Calculated properties

WC-type molybdenum mononitride (space group #187), Br replacing N (Br_N), 3.7% Br doping
functional: BEEF-vdW
density of states within about 0.4 eV of the Fermi energy: 0.606 states/eV per atom

BaSiSe3 (space group #12), Al replacing Si (Al_Si), site fraction 1/8
functional: PBEsol
theoretical largest gap near E_F: 1.920 eV
theoretical E_LUMO − E_HOMO: 0.000 eV

MgZn2O3 (10-10) (space group #164), thickness t = 10.4 Å
functional: TM
ionisation energy: 5.3 eV

Ti2CoCuAl4 (space group #166)
functional: HISS
density of states within about 0.4 eV of the Fermi energy: 0.488 states/eV per atom

Y2SSeH2 (space group P-3m1), (11-20) surface, 9.4 Å film
functional: r2SCAN
surface energy σ: 1.1 J/m²

Ca2CdAsSb (100) (space group #36), thickness t = 4.4 Å
functional: WC
theoretical VBM–CBM gap: 0.6 eV

Co2Pd2Ni5, thin (100)-oriented layer, thickness t ≈ 10 Å (ordered-cell indices), Fe substitution at the outermost Co sites
functional: r2SCAN
density of states within about 0.2 eV of the Fermi energy: 0.890 states/eV per atom
degree of spin polarisation around E_F: -67.44 %
highest spin magnetic moment among all atomic sites: 3.358 μ_B

Zr3S (100) (space group #82), thickness t = 10.7 Å
functional: r2SCAN+SOC
E_vac − E_F: 3.3 eV

MgB4 (magnesium tetraboride) (space group #62)
functional: HSEsol
theoretical largest gap near E_F: 0.696 eV
theoretical E_LUMO − E_HOMO: 0.696 eV

Co3Ga3Ge (space group #166), neutral Co-on-Ge antisite defect (Co_Ge), 28-atom supercell, referenced to the pure elements
functional: SevenNet-0 (machine-learned potential)
formation energy: 0.4 eV

CsLiPbSe2, thin (001)-oriented layer, thickness t ≈ 10 Å (ordered-cell indices), K substitution at the outermost Cs sites
functional: PBEsol
electron affinity χ: 2.7 eV

Ba4SiCl4 (001) (space group #12), thickness t = 9.7 Å
functional: HSE06
electron affinity χ: 1.9 eV

ordered MgSe0.5Te0.5 (11-20) (space group #160), thickness t = 15.3 Å
functional: r2SCAN
electron affinity χ: 3.2 eV

Pt4Pd5Ge4 (101) (space group #87), thickness t = 3.7 Å
functional: r2SCAN
mean nearest-neighbour (NN) spacing: 2.469 Å
vertical distance between the film's topmost and bottommost nuclei: 2.801 Å
shortest nearest-neighbor distance: 2.434 Å

Au (space group Fm-3m), (10-11) surface, 12.1 Å film
functional: HSE06
theoretical VBM–CBM gap: 0.0 eV
lab value: bulk Au (Fm-3m): band gap = 0 eV (a metal, no gap)

LiScPdSn (space group F-43m), (110) surface, 9.1 Å film
functional: PBEsol
surface energy σ: 1.3 J/m²

RuIrCo3, thin (010)-oriented layer, thickness t ≈ 7 Å (ordered-cell indices), Ni substitution at the outermost Co sites
functional: HSE06
theoretical VBM–CBM gap: 0.0 eV

NbZnGa (001) (space group #129), thickness t = 13.6 Å
functional: HSE06
theoretical VBM–CBM gap: 0.0 eV

MgCN2 (space group P63/mmc), (11-20) surface, 4.9 Å film
functional: HSEsol
remark: doubtful: it includes the strain energy of another functional's geometry
surface energy σ: 0.9 J/m²

Nb4Au (001) (space group #12), thickness t = 5.4 Å
functional: HSE06
theoretical VBM–CBM gap: 0.0 eV

NbCoNiAl (space group F-43m), (110) surface, 10.4 Å film
functional: PBEsol
surface energy σ: 2.1 J/m²

Sr3TaTi2O9 (space group #164), neutral Ta-on-Ti antisite defect (Ta_Ti), supercell of 45 atoms
functional: r2SCAN+SOC
density of states within about 0.4 eV of the Fermi energy: 0.208 states/eV per atom

LaRh (space group P21/m)
functional: optB88-vdW
density of states within about 0.4 eV of the Fermi energy: 0.505 states/eV per atom

Ta2SnO6 (space group #12)
functional: HSE06
ΔH_f: -2.5 eV per atom

Rb2Mo3As3 (space group #187), neutral Rb monovacancy (V_Rb) (site 1 of 2), 32-atom supercell, referenced to the pure elements
functional: PBEsol
remark: doubtful
formation energy: 1.7 eV

Hf3ZrCN3 (space group #221), Cl replacing N (Cl_N), site fraction 1/12
functional: r2SCAN
energy of substitution: 4.7 eV

Mo3InS3 (space group P63/m), (0001) surface, 4.4 Å film
functional: PBEsol
surface energy σ: 1.0 J/m²

Ag4In4Te3Se5 (space group P1)
functional: r2SCAN
hole effective mass (harmonic mean over directions): 0.192 m_0
ΔE_mix vs. Pna21 AgInSe2 and Pna21 AgInTe2: 9.583 meV/atom

ordered Bi2Se0.5Te2.5 (010) (space group #12), thickness t = 4.3 Å
functional: r2SCAN
remark: doubtful: it includes the strain energy of another functional's geometry
surface energy σ: 0.2 J/m²

NbB3 (space group #15)
functional: PBEsol+DMFT
max. long-lived d moment (PM state): 0.000 μ_B
maximum equal-time d-shell moment: 1.675 μ_B

TiNiC (space group #189)
functional: HLE17
remark: doubtful: the average over energy may be far from the value at the Fermi level itself, and can even change the other way
density of states within about 0.4 eV of the Fermi energy: 0.468 states/eV per atom

Ta8In2SnPbC4 (space group #44)
functional: PBEsol
volume per atom: 16 Å³/atom